Simulation summary

| Compound | Case | Functional | Net Bader charge on the adsorbate [e] | Work function change on adsorption [eV] | Highest harmonic wavenumber of the adsorbate [cm-1] |
|---|---|---|---|---|---|
| CoH(PF3)4 adsorbed on Co/Si-terminated CoSi(100) precovered with 12.8 Si per nm² | 1.56 nm² cell | rev-vdW-DF2 | -0.24 | 0.17 | 1513 |